Relaxed structures from a DFT study of interstitial Pd in Ge4SeS3 (P-1)

They can include metastable forms and reference structures, such as a clean host or a free molecule. Learned potentials proposed many of the starting structures, and made any amorphous part.

A periodic cell (Ge32PdS24Se8, charge +3, atomic moments summing to 0.7 μB), relaxed in r2SCAN+rVV10 with forces of up to 0.17 eV/Å left:
65
Lattice="2.3529 -11.3034 -0.0003 -11.5463 -0.0593 -0.0006 -3.515 2.8268 -10.6645" pbc="T T T"
Ge -12.597 -7.483 -9.479
Ge -8.103 -1.748 -9.464
Ge -2.227 -1.791 -9.434
Ge -11.405 0.99 -9.366
Ge -5.696 1.019 -9.409
Ge -10.311 -4.606 -9.344
Ge -6.952 -7.195 -9.194
Ge -4.681 -4.537 -9.183
S -3.401 -7.878 -9.133
S -9.17 -7.828 -9.1
S -12.711 -5.069 -9.086
S -10.476 -2.182 -9.114
S -4.651 -2.208 -9.118
S -13.81 0.572 -9.131
S -8.103 0.704 -9.11
S -7.075 -4.833 -8.839
S -5.149 0.621 -7.069
Se -0.524 -7.821 -7.005
S -3.977 -5.069 -7.029
S -10.937 0.622 -7.017
Se -6.292 -7.765 -6.944
S -9.931 -4.997 -6.924
Se -1.784 -2.153 -6.939
Se -7.628 -1.997 -6.917
Ge -3.744 -7.481 -6.788
Ge -2.753 0.957 -6.773
Ge -9.612 -7.394 -6.677
Ge -1.587 -4.665 -6.735
Ge -10.814 -1.791 -6.735
Ge -5.096 -1.757 -6.694
Ge -8.555 0.95 -6.747
Ge -7.774 -4.385 -6.034
Ge -9.909 -9.59 -4.106
Ge -4.153 -9.538 -4.11
Ge -1.946 -6.775 -4.066
Ge -3.028 -1.21 -4.091
Ge -11.232 -3.893 -4.019
Ge -5.328 -3.808 -3.964
Ge -8.913 -1.02 -4.036
S -1.749 -9.204 -3.857
Ge -7.81 -6.736 -3.948
Se -11.02 -6.422 -3.761
Se -5.299 -6.331 -3.83
S -8.809 -3.471 -3.772
Se -12.104 -0.8 -3.781
Se -6.383 -0.717 -3.782
S -7.583 -9.126 -3.694
S -2.935 -3.585 -3.637
Ge -1.122 -9.714 -1.682
S 1.109 -9.175 -1.688
S -4.638 -9.083 -1.727
S -2.423 -6.432 -1.66
S -3.477 -0.703 -1.669
S -8.189 -6.323 -1.588
S -5.853 -3.478 -1.603
S -0.019 -3.52 -1.626
S -9.254 -0.679 -1.647
Ge -4.854 -6.666 -1.383
Ge -7.025 -9.588 -1.327
Ge 0.972 -6.718 -1.273
Ge -8.237 -3.899 -1.331
Ge -2.381 -3.929 -1.255
Ge -11.622 -1.145 -1.262
Ge -5.907 -1.05 -1.286
Pd -2.548 -8.518 -0.235

A periodic cell (Ge32PdS24Se8, charge +2), relaxed in r2SCAN+rVV10:
65
Lattice="2.3529 -11.3034 -0.0003 -11.5463 -0.0593 -0.0006 -3.515 2.8268 -10.6645" pbc="T T T"
Ge -12.155 1.722 -10.084
Pd -9.953 1.079 -9.681
Ge -13.762 -1.821 -9.483
Ge -7.046 -7.487 -9.375
Ge -1.166 -7.321 -9.386
Ge -10.281 -4.651 -9.352
Ge -4.534 -4.677 -9.32
Ge -7.891 -1.933 -9.261
Ge -5.553 1.057 -9.343
S -13.969 0.685 -9.162
S -3.513 -7.863 -9.051
S -9.528 -7.504 -9.09
S -12.707 -4.976 -9.056
S -10.294 -2.211 -9.126
S -4.579 -2.23 -9.078
S -6.919 -5.001 -8.99
S -7.84 0.473 -8.812
S -10.789 0.655 -7.408
S -3.973 -5.033 -6.962
Se -1.693 -2.042 -6.981
S -5.013 0.586 -6.96
Se -6.429 -7.808 -6.889
Se -0.727 -7.709 -6.872
S -9.803 -4.963 -6.945
Ge -10.727 -1.688 -6.845
Ge -3.895 -7.443 -6.672
Ge -1.586 -4.599 -6.681
Se -7.385 -2.206 -6.748
Ge -4.8 -1.805 -6.695
Ge -2.682 1.099 -6.678
Ge -9.788 -7.359 -6.604
Ge -7.403 -4.763 -6.605
Ge -8.62 1.032 -6.49
Ge -8.67 -1.376 -4.377
Ge -5.184 -4.021 -4.133
Ge -7.681 -6.801 -3.96
Ge -11.099 -3.879 -3.983
Ge -3.071 -1.175 -3.982
Ge -4.18 -9.554 -3.859
Ge -10.023 -9.504 -3.887
Ge -1.942 -6.786 -3.93
Se -5.149 -6.519 -3.717
Se -10.977 -6.407 -3.733
S -8.689 -3.654 -3.695
S -2.841 -3.572 -3.697
Se -12.145 -0.718 -3.711
S -7.618 -9.213 -3.643
S -1.797 -9.201 -3.605
Se -6.326 -0.796 -3.55
S -5.67 -3.771 -1.734
S -8.094 -6.365 -1.571
S -2.265 -6.383 -1.555
S -0.015 -3.487 -1.597
S -3.495 -0.757 -1.556
S -4.662 -9.226 -1.51
S 1.071 -9.127 -1.521
S -9.42 -0.594 -1.515
Ge -7.099 -9.415 -1.288
Ge -8.095 -3.975 -1.346
Ge -2.384 -3.957 -1.307
Ge -5.677 -1.503 -1.29
Ge -1.325 -9.56 -1.249
Ge -10.489 -6.754 -1.233
Ge -4.643 -6.8 -1.187
Ge -0.254 -1.086 -1.213

A periodic cell (Ge32PdS24Se8, charge +2), relaxed in r2SCAN+rVV10:
65
Lattice="2.3529 -11.3034 -0.0003 -11.5463 -0.0593 -0.0006 -3.515 2.8268 -10.6645" pbc="T T T"
Ge -5.853 1.183 -9.674
Ge -1.098 -7.428 -9.471
Ge -13.716 -1.918 -9.458
Ge -6.87 -7.428 -9.413
Ge -10.264 -4.704 -9.381
Ge -4.513 -4.672 -9.394
Ge -7.993 -1.811 -9.448
Ge -11.43 1.006 -9.351
S -4.565 -2.227 -9.204
S -8.161 0.628 -9.158
S -9.238 -7.897 -9.076
S -3.498 -7.766 -9.135
S -12.664 -5.093 -9.103
S -6.911 -5.022 -9.079
S -10.351 -2.268 -9.125
S -13.802 0.516 -9.042
S -5.272 0.645 -7.223
S -9.759 -5.086 -7.016
S -3.988 -5.008 -7.032
Se -1.689 -2.198 -6.97
S -10.93 0.564 -7.036
Se -6.372 -7.813 -6.934
Se -0.589 -7.825 -6.921
Se -7.503 -2.157 -6.94
Ge -2.964 1.033 -6.85
Ge -10.732 -1.855 -6.776
Ge -4.99 -1.871 -6.84
Ge -9.594 -7.487 -6.706
Ge -3.866 -7.42 -6.734
Ge -7.383 -4.694 -6.704
Ge -1.599 -4.707 -6.739
Ge -8.554 0.971 -6.743
Pd -4.318 -0.087 -5.107
Ge -8.808 -1.198 -4.068
Ge -9.998 -9.535 -3.959
Ge -7.731 -6.757 -3.975
Ge -1.929 -6.691 -3.965
Ge -11.015 -3.941 -4.028
Ge -5.31 -3.81 -3.958
Ge -4.268 -9.428 -3.878
Se -10.945 -6.458 -3.763
Se -5.195 -6.34 -3.777
S -7.625 -9.181 -3.685
S -8.638 -3.575 -3.702
Se -12.104 -0.792 -3.715
S -1.874 -9.1 -3.612
S -2.905 -3.495 -3.618
Ge -2.909 -1.219 -3.61
Se -6.321 -0.655 -3.587
S -9.212 -0.714 -1.666
S -4.737 -9.1 -1.554
S 1.095 -9.141 -1.595
S -8.072 -6.372 -1.598
S -2.305 -6.338 -1.578
S -5.762 -3.542 -1.584
S 0.084 -3.545 -1.614
S -3.477 -0.641 -1.421
Ge -7.108 -9.593 -1.333
Ge -10.45 -6.771 -1.257
Ge -4.735 -6.675 -1.263
Ge -8.172 -3.95 -1.313
Ge -1.282 -9.444 -1.246
Ge -2.273 -3.97 -1.176
Ge -11.533 -1.215 -1.225
Ge -5.856 -1.185 -1.035

A periodic cell (Ge32PdS24Se8, charge +1, atomic moments summing to 0.7 μB), relaxed in r2SCAN+rVV10 with forces of up to 0.12 eV/Å left:
65
Lattice="2.3529 -11.3034 -0.0003 -11.5463 -0.0593 -0.0006 -3.515 2.8268 -10.6645" pbc="T T T"
Pd -3.122 -5.523 -10.637
Ge -6.771 -7.457 -9.455
Ge -8.061 -1.78 -9.459
Ge -10.284 -4.649 -9.392
Ge -2.258 -1.77 -9.403
Ge -11.435 0.966 -9.355
Ge -5.702 1.009 -9.365
Ge -12.502 -7.586 -9.322
S -9.149 -7.902 -9.101
Ge -4.611 -4.488 -9.112
S -10.429 -2.24 -9.083
S -13.846 0.565 -9.063
S -8.105 0.639 -9.069
S -3.356 -7.851 -9.029
S -12.659 -5.159 -9.015
S -6.876 -5.013 -9.034
S -4.654 -2.16 -9.032
Se -6.308 -7.815 -6.961
S -9.738 -5.093 -7.024
S -10.933 0.58 -6.988
S -5.183 0.658 -6.994
Se -0.472 -7.846 -6.863
S -4.001 -5.008 -6.904
Se -1.752 -2.177 -6.936
Se -7.567 -2.142 -6.94
Ge -9.502 -7.493 -6.725
Ge -3.828 -7.447 -6.659
Ge -10.778 -1.834 -6.699
Ge -2.781 0.929 -6.677
Ge -8.549 0.959 -6.691
Ge -7.408 -4.652 -6.634
Ge -1.611 -4.671 -6.64
Ge -5.088 -1.718 -6.613
Ge -9.852 -9.646 -4.122
Ge -4.173 -9.525 -3.965
Ge -11.107 -3.964 -3.986
Ge -5.363 -3.863 -3.962
Ge -3.085 -1.156 -3.989
Ge -8.921 -1.115 -3.965
Ge -1.95 -6.762 -3.938
Ge -7.779 -6.745 -3.945
Se -5.267 -6.381 -3.753
Se -12.105 -0.916 -3.824
S -7.521 -9.153 -3.738
S -1.781 -9.176 -3.68
Se -10.981 -6.539 -3.685
S -8.743 -3.522 -3.679
S -2.972 -3.55 -3.694
Se -6.396 -0.741 -3.742
S 1.271 -9.639 -1.747
S -4.661 -9.159 -1.616
S -8.17 -6.291 -1.557
S -2.394 -6.337 -1.593
S -0.046 -3.587 -1.628
S -5.817 -3.525 -1.587
S -3.519 -0.773 -1.591
S -9.315 -0.654 -1.601
Ge -1.166 -9.682 -1.43
Ge -7.085 -9.542 -1.373
Ge -4.755 -6.754 -1.277
Ge -8.205 -3.879 -1.318
Ge -2.444 -3.919 -1.347
Ge -5.885 -1.126 -1.254
Ge -0.145 -1.023 -1.288
Ge 0.982 -6.312 -1.19

A periodic cell (Ge32PdS24Se8, charge +1, atomic moments summing to 0.8 μB), relaxed in r2SCAN+rVV10:
65
Lattice="2.3529 -11.3034 -0.0003 -11.5463 -0.0593 -0.0006 -3.515 2.8268 -10.6645" pbc="T T T"
Ge -12.619 -7.437 -9.618
Ge -6.933 -7.379 -9.507
Ge -4.645 -4.549 -9.51
Ge -5.664 0.964 -9.451
Ge -10.298 -4.662 -9.365
Ge -2.204 -1.863 -9.418
Ge -8.019 -1.817 -9.421
Ge -11.369 0.966 -9.369
S -3.461 -7.874 -9.247
S -9.241 -7.905 -9.068
S -12.699 -5.066 -9.089
S -7.001 -4.982 -9.072
S -10.396 -2.242 -9.075
S -4.623 -2.174 -9.086
S -13.743 0.497 -9.136
S -8.037 0.612 -9.085
Se -0.527 -7.873 -7.099
S -4.031 -5.013 -7.087
S -5.05 0.583 -7.076
Se -6.388 -7.798 -6.997
Ge -4.008 -7.314 -7.01
S -9.801 -5.053 -6.989
S -10.863 0.572 -7.004
Se -1.728 -2.197 -6.909
Se -7.521 -2.138 -6.916
Ge -2.652 0.909 -6.799
Ge -9.598 -7.442 -6.679
Ge -7.428 -4.661 -6.669
Ge -1.632 -4.73 -6.719
Ge -10.745 -1.846 -6.698
Ge -4.995 -1.819 -6.694
Ge -8.492 0.961 -6.721
Pd -2.565 -8.545 -5.62
Ge -11.098 -3.944 -3.973
Ge -8.856 -1.141 -3.962
Ge -9.926 -9.579 -3.936
Ge -4.109 -9.557 -3.865
Ge -7.729 -6.767 -3.919
Ge -1.955 -6.753 -3.851
Ge -5.328 -3.863 -3.95
Ge -3.075 -1.117 -3.93
Se -10.968 -6.479 -3.752
Se -6.328 -0.755 -3.751
Se -5.217 -6.38 -3.71
S -8.722 -3.544 -3.66
Se -12.102 -0.799 -3.741
S -7.552 -9.176 -3.647
S -2.95 -3.53 -3.645
S -1.743 -9.194 -3.407
S -8.11 -6.347 -1.562
S -5.811 -3.528 -1.581
S -0.022 -3.543 -1.601
S -9.228 -0.718 -1.595
S 1.223 -9.182 -1.532
S -4.682 -9.137 -1.538
S -2.362 -6.317 -1.454
S -3.435 -0.773 -1.539
Ge -7.045 -9.604 -1.304
Ge -10.476 -6.805 -1.254
Ge -8.208 -3.919 -1.298
Ge -2.426 -3.888 -1.28
Ge -11.594 -1.192 -1.267
Ge -4.756 -6.713 -1.205
Ge -5.839 -1.124 -1.237
Ge -1.101 -9.701 -1.03

A periodic cell (Ge32PdS24Se8), relaxed in r2SCAN+rVV10:
65
Lattice="2.3529 -11.3034 -0.0003 -11.5463 -0.0593 -0.0006 -3.515 2.8268 -10.6645" pbc="T T T"
Ge -8.045 -1.765 -9.476
Ge -6.81 -7.462 -9.428
Ge -10.24 -4.662 -9.376
Ge -13.767 -1.813 -9.441
Ge -11.469 1.012 -9.374
Ge -5.7 1.03 -9.401
Ge -12.496 -7.58 -9.313
Ge -4.571 -4.539 -9.208
S -9.195 -7.867 -9.073
S -12.618 -5.147 -9.052
S -6.863 -5.021 -9.057
S -10.406 -2.238 -9.095
S -4.616 -2.196 -9.077
S -13.853 0.593 -9.051
S -8.096 0.654 -9.08
S -3.363 -7.841 -9.045
S -9.712 -5.066 -6.987
S -3.968 -5.001 -6.963
Se -1.729 -2.164 -6.953
Se -7.535 -2.139 -6.961
S -10.931 0.595 -7.015
S -5.163 0.638 -7.016
Se -6.315 -7.801 -6.939
Se -0.504 -7.829 -6.849
Ge -9.527 -7.474 -6.688
Ge -3.823 -7.423 -6.664
Ge -1.569 -4.667 -6.688
Ge -7.373 -4.646 -6.65
Ge -10.768 -1.814 -6.718
Ge -5.052 -1.738 -6.665
Ge -2.774 0.935 -6.677
Ge -8.553 0.966 -6.695
Ge -9.845 -9.611 -4.049
Ge -4.116 -9.493 -3.951
Ge -7.716 -6.738 -3.98
Ge -1.907 -6.744 -3.94
Ge -11.121 -3.948 -3.941
Ge -5.354 -3.84 -3.946
Ge -8.947 -1.062 -3.906
Ge -3.122 -1.068 -3.928
S -7.451 -9.144 -3.801
Se -5.203 -6.365 -3.763
Se -12.12 -0.895 -3.844
Se -10.94 -6.535 -3.693
S -8.756 -3.478 -3.66
S -2.992 -3.468 -3.656
Se -6.402 -0.725 -3.736
S -1.719 -9.133 -3.63
S -9.901 -9.67 -1.69
S -4.608 -9.15 -1.619
S -8.123 -6.31 -1.595
S -2.355 -6.294 -1.591
S -5.817 -3.515 -1.583
S -0.047 -3.545 -1.616
S -9.363 -0.595 -1.562
S -3.538 -0.629 -1.562
Ge -7.209 -9.467 -1.405
Ge -1.623 -9.532 -1.257
Ge -4.716 -6.771 -1.281
Ge -8.205 -3.905 -1.319
Ge -2.405 -3.879 -1.32
Ge -0.216 -0.885 -1.307
Ge 0.996 -6.369 -1.195
Ge -5.89 -1.108 -1.249
Pd 0.351 -8.515 -0.132

A periodic cell (Ge32PdS24Se8, charge +2), relaxed in r2SCAN+rVV10 with forces of up to 0.12 eV/Å left:
65
Lattice="2.3529 -11.3034 -0.0003 -11.5463 -0.0593 -0.0006 -3.515 2.8268 -10.6645" pbc="T T T"
Ge -1.094 -7.494 -9.542
Ge -6.829 -7.476 -9.413
Ge -10.403 -4.593 -9.362
Ge -4.612 -4.591 -9.372
Ge -7.974 -1.86 -9.375
Ge -2.216 -1.849 -9.438
Ge -5.73 1.03 -9.394
Ge -11.469 1.006 -9.343
S -12.838 -5.114 -9.155
S -4.629 -2.14 -9.159
S -9.192 -7.844 -9.066
S -3.451 -7.807 -9.097
S -7.03 -5.065 -9.098
S -10.385 -2.187 -9.078
S -13.849 0.483 -9.073
S -8.094 0.556 -9.065
Se -0.549 -7.921 -7.032
S -10.975 0.617 -6.993
S -5.236 0.73 -7.041
Se -6.225 -7.9 -6.918
S -10.4 -4.986 -6.94
Ge -1.249 -4.743 -6.852
S -4.542 -4.577 -6.928
Se -7.424 -2.265 -6.883
Se -1.647 -2.311 -6.876
Ge -4.949 -1.794 -6.758
Ge -3.682 -7.873 -6.702
Ge -9.691 -7.363 -6.73
Ge -6.965 -4.769 -6.686
Ge -10.73 -1.779 -6.702
Ge -8.582 0.891 -6.697
Ge -2.837 0.903 -6.738
Pd -3.101 -5.718 -5.455
Ge -7.619 -6.842 -4.073
Ge -9.837 -9.575 -4.023
Ge -4.147 -9.474 -3.98
Ge -8.875 -1.099 -3.956
Ge -11.104 -3.82 -3.925
Ge -5.408 -3.745 -3.851
Ge -3.105 -1.013 -3.946
Ge -1.721 -6.795 -3.804
Se -10.891 -6.406 -3.775
Se -12.117 -0.781 -3.75
Se -6.348 -0.682 -3.762
S -7.465 -9.225 -3.678
S -1.747 -9.092 -3.709
Se -5.068 -6.299 -3.734
S -8.749 -3.508 -3.636
S -3.027 -3.412 -3.624
S -8.022 -6.364 -1.653
S 1.197 -9.151 -1.631
S -4.575 -9.147 -1.625
S -2.277 -6.29 -1.593
S -0.054 -3.473 -1.581
S -9.245 -0.691 -1.57
S -3.498 -0.605 -1.564
S -5.861 -3.453 -1.54
Ge -6.987 -9.58 -1.303
Ge -1.192 -9.519 -1.268
Ge -10.383 -6.808 -1.269
Ge -8.235 -3.94 -1.286
Ge -2.429 -3.832 -1.273
Ge -11.62 -1.107 -1.25
Ge -4.642 -6.766 -1.226
Ge -5.895 -1.011 -1.238

A periodic cell (Ge72PdS54Se18, charge +3, atomic moments summing to 0.7 μB), relaxed in r2SCAN+rVV10:
145
Lattice="6.8548 8.5378 -10.6638 6.9353 8.5062 10.6651 10.3842 -8.4173 -10.6642" pbc="T T T"
S 15.527 -1.93 -17.581
Se 17.842 0.853 -17.613
Ge 14.564 1.219 -17.385
Ge 14.263 -0.857 -14.647
Ge 16.517 1.889 -14.582
Ge 13.029 4.776 -14.626
Ge 18.783 4.8 -14.636
Se 14.368 -3.386 -14.399
Se 13.221 2.257 -14.373
S 21.146 5.234 -14.397
S 16.636 -0.51 -14.302
Se 19.026 2.29 -14.291
S 15.38 5.155 -14.296
S 11.47 -3.376 -12.256
S 13.763 -0.565 -12.273
S 10.286 2.265 -12.302
S 12.483 5.103 -12.264
S 18.316 5.143 -12.273
S 16.07 2.299 -12.227
Ge 11.383 -0.966 -11.979
Ge 10.111 4.727 -11.983
Ge 13.712 1.841 -11.884
Ge 15.941 4.721 -11.949
Ge 12.484 7.534 -11.916
Ge 18.271 7.559 -11.912
Ge 13.864 4.025 -9.457
Ge 10.448 -7.274 -9.437
Ge 12.802 -4.498 -9.381
Ge 9.346 -1.691 -9.4
Ge 15.084 -1.636 -9.439
Ge 11.667 1.133 -9.357
Ge 17.412 1.2 -9.386
Ge 19.68 4.051 -9.396
Ge 10.502 6.789 -9.368
Ge 16.22 6.834 -9.394
Ge 22.017 6.891 -9.338
S 10.421 -4.878 -9.061
S 12.712 -2.078 -9.095
S 9.305 0.71 -9.059
S 15.041 0.779 -9.078
S 11.489 3.561 -9.105
S 17.294 3.605 -9.088
Ge 7.825 4.131 -9.136
S 8.071 6.426 -9.058
S 13.829 6.439 -9.09
S 19.631 6.455 -9.069
S 10.365 9.196 -9.1
S 16.131 9.252 -9.125
S 21.888 9.361 -9.072
S 6.407 0.69 -7.051
S 7.539 -4.905 -7.01
Se 15.567 -2.025 -6.965
S 12.192 0.72 -7.013
Se 14.353 3.632 -6.977
S 10.994 6.381 -7.023
S 16.746 6.42 -7.034
Se 13.229 9.273 -6.974
Se 18.998 9.295 -6.956
Se 9.809 -2.06 -6.923
Se 8.594 3.563 -6.91
Se 20.072 3.64 -6.897
Ge 11.15 3.983 -6.751
Ge 15.737 9.648 -6.771
Ge 9.91 -4.58 -6.688
Ge 6.516 -1.73 -6.696
Ge 12.326 -1.683 -6.728
Ge 8.78 1.002 -6.721
Ge 14.548 1.115 -6.713
Ge 16.865 4.02 -6.731
Ge 13.368 6.754 -6.725
Ge 19.118 6.776 -6.709
Ge 9.969 9.625 -6.741
Ge 7.519 6.774 -6.624
Ge 5.195 4.071 -6.468
Ge 15.465 7.583 -4.073
Ge 14.163 -0.886 -3.985
Ge 5.039 1.896 -3.967
Ge 10.794 1.933 -3.972
Ge 16.584 1.994 -4.008
Ge 13.017 4.724 -3.96
Ge 18.789 4.73 -3.962
Ge 9.608 7.596 -3.965
Ge 17.691 10.333 -4.046
Ge 11.863 10.366 -3.983
Ge 14.217 13.335 -4.046
Ge 8.406 -0.983 -3.936
Ge 7.247 4.678 -3.916
Se 14.382 10.763 -3.876
Se 16.688 -0.524 -3.779
Se 5.161 -0.627 -3.744
Se 10.92 -0.596 -3.725
S 7.397 2.273 -3.658
S 18.944 2.333 -3.657
Se 9.756 5.068 -3.738
Se 15.534 5.091 -3.735
S 17.814 7.946 -3.692
S 11.99 7.98 -3.673
S 16.562 13.656 -3.667
S 13.158 2.328 -3.647
S 14.934 7.938 -1.664
S 13.651 13.668 -1.7
S 2.232 -0.588 -1.6
S 8.003 -0.582 -1.581
S 13.788 -0.52 -1.606
S 4.535 2.213 -1.611
S 10.307 2.251 -1.613
S 16.079 2.292 -1.629
S 6.851 5.058 -1.558
S 12.617 5.156 -1.589
S 9.161 7.873 -1.586
Ge 14.987 10.247 -1.567
S 11.542 10.855 -1.591
Ge 11.265 13.318 -1.406
Ge 2.147 1.827 -1.304
Ge 7.919 1.844 -1.3
Ge 13.7 1.895 -1.3
Ge 10.235 4.666 -1.251
Ge 6.757 7.478 -1.275
Ge 12.508 7.548 -1.348
Ge 4.483 4.617 -1.234
Ge 16.038 4.694 -1.245
Ge 9.121 10.265 -1.128
Pd 13.486 11.254 -0.024
Ge 5.877 1.128 1.213
Ge 11.648 1.157 1.218
Ge 10.439 6.728 1.236
Ge 8.189 3.92 1.276
Ge 13.964 3.974 1.301
Ge 12.868 9.181 1.258
S 5.807 3.541 1.584
S 11.59 3.566 1.596
S 8.084 6.338 1.567
S 13.886 6.411 1.58
S 10.482 9.154 1.575
S 12.447 12.467 1.724
S 2.952 3.484 3.628
S 8.719 3.511 3.629
S 7.587 9.161 3.614
Se 10.945 6.391 3.724
Ge 5.312 3.868 3.938
Ge 7.692 6.764 3.925
Ge 9.941 9.524 3.948
Ge 11.081 3.874 3.962
Ge 9.582 7.531 6.7
Ge 6.788 7.538 9.365

A periodic cell (Ge72PdS54Se18, charge +2), relaxed in r2SCAN+rVV10:
145
Lattice="6.8548 8.5378 -10.6638 6.9353 8.5062 10.6651 10.3842 -8.4173 -10.6642" pbc="T T T"
Ge 14.57 1.17 -17.394
Ge 14.242 -0.896 -14.663
Ge 16.467 1.896 -14.609
Ge 13.099 4.703 -14.603
Ge 18.838 4.8 -14.605
Se 14.385 -3.436 -14.529
Se 18.982 2.27 -14.403
S 16.588 -0.529 -14.338
Se 13.229 2.175 -14.312
S 15.462 5.083 -14.304
S 21.211 5.16 -14.332
S 11.402 -3.344 -12.346
S 13.681 -0.679 -12.275
S 16.096 2.249 -12.232
S 10.293 2.259 -12.246
S 12.594 5.056 -12.24
S 18.368 5.102 -12.242
Ge 11.23 -0.931 -12.065
Ge 10.2 4.679 -11.943
Ge 15.982 4.691 -11.94
Ge 12.56 7.464 -11.877
Ge 18.307 7.518 -11.896
Ge 13.743 1.808 -11.809
Pd 13.689 -2.683 -10.675
Ge 10.513 -7.375 -9.413
Ge 9.278 -1.685 -9.399
Ge 15.559 -1.616 -9.436
Ge 17.491 1.226 -9.353
Ge 8.142 3.982 -9.438
Ge 13.891 4.005 -9.435
Ge 19.7 4.063 -9.44
Ge 10.466 6.809 -9.37
Ge 16.236 6.833 -9.364
Ge 22.018 6.854 -9.381
Ge 11.646 1.137 -9.323
S 10.414 -4.935 -9.076
Ge 12.634 -4.278 -9.128
S 9.264 0.736 -9.067
S 15.116 0.721 -9.093
S 11.525 3.576 -9.075
S 17.327 3.623 -9.089
S 8.078 6.401 -9.085
S 13.848 6.414 -9.072
S 19.628 6.471 -9.079
S 10.375 9.246 -9.083
S 16.126 9.258 -9.071
S 21.93 9.281 -9.09
S 12.25 -1.976 -8.941
S 7.554 -4.968 -7
Se 15.523 -2.048 -6.965
S 6.39 0.701 -6.994
Se 14.412 3.59 -6.96
S 5.222 6.337 -7.027
S 10.967 6.407 -7.009
S 16.755 6.418 -7.009
Se 9.681 -2.045 -6.858
S 12.163 0.808 -6.944
Se 8.619 3.582 -6.939
Se 7.449 9.222 -6.931
Se 13.229 9.245 -6.908
Se 18.998 9.311 -6.939
Ge 5.371 3.93 -6.765
Ge 6.48 -1.704 -6.698
Ge 8.767 1.052 -6.7
Ge 14.562 1.078 -6.702
Ge 11.122 3.999 -6.713
Ge 16.907 4.017 -6.726
Ge 7.59 6.689 -6.72
Ge 13.344 6.721 -6.699
Ge 19.127 6.783 -6.718
Ge 9.95 9.595 -6.738
Ge 15.739 9.643 -6.699
Ge 9.885 -4.564 -6.639
Ge 12.193 -1.558 -6.499
Ge 5.116 1.818 -4.056
Ge 7.344 4.571 -4.068
Ge 10.831 1.908 -3.967
Ge 16.567 1.934 -3.97
Ge 13.026 4.661 -3.962
Ge 18.768 4.682 -4.032
Ge 9.615 7.554 -3.958
Ge 15.34 7.603 -3.978
Ge 8.445 -1.044 -3.945
Ge 14.215 -0.972 -3.928
Ge 11.858 10.327 -3.937
Ge 17.641 10.399 -3.948
Ge 14.236 13.25 -3.944
Se 15.526 5.072 -3.762
Se 5.189 -0.676 -3.706
Se 10.956 -0.624 -3.732
Se 16.728 -0.591 -3.74
S 7.469 2.186 -3.687
S 13.199 2.263 -3.659
S 18.948 2.309 -3.66
Se 9.799 5.026 -3.729
S 17.723 7.985 -3.724
Se 14.373 10.718 -3.72
S 11.978 7.917 -3.643
S 16.6 13.634 -3.629
S 2.27 -0.56 -1.561
S 8.075 -0.631 -1.572
S 13.822 -0.576 -1.571
S 4.577 2.199 -1.636
S 10.345 2.2 -1.592
S 16.093 2.257 -1.604
Ge 4.627 4.497 -1.555
S 6.87 5.02 -1.64
S 12.634 5.069 -1.585
S 9.088 7.862 -1.58
S 14.896 7.901 -1.599
S 11.452 10.726 -1.576
S 13.745 13.571 -1.583
Ge 2.134 1.847 -1.303
Ge 7.968 1.789 -1.298
Ge 13.706 1.85 -1.297
Ge 15.975 4.67 -1.28
Ge 6.728 7.472 -1.346
Ge 12.512 7.49 -1.291
Ge 11.355 13.155 -1.305
Ge 10.272 4.614 -1.224
Ge 9.073 10.305 -1.246
Ge 14.853 10.322 -1.238
Ge 13.674 15.988 -1.244
Ge 11.645 1.166 1.242
Ge 5.916 1.087 1.28
Ge 8.232 3.915 1.348
Ge 13.933 4.009 1.299
Ge 10.463 6.816 1.266
Ge 12.814 9.612 1.298
S 12.704 12.039 1.549
S 5.87 3.489 1.627
S 11.565 3.579 1.599
S 8.057 6.355 1.613
S 13.788 6.407 1.611
S 10.421 9.222 1.592
S 2.954 3.506 3.654
S 8.731 3.513 3.696
S 7.566 9.198 3.675
Se 9.795 12.068 3.71
Se 10.883 6.432 3.755
Ge 5.362 3.851 3.96
Ge 11.094 3.903 3.979
Ge 7.674 6.798 4.002
Ge 9.944 9.545 3.96
Ge 9.608 7.493 6.737
